Calculated properties

Formula & Space group & System & Theory & Density of states within about 0.2 eV of the Fermi level [states/eV per atom] \\
\hline
(110) Al₃NiRh₂ surface & P4/mmm & 8.4-Å-thick slab & DFT (PBEsol) & 0.427 \\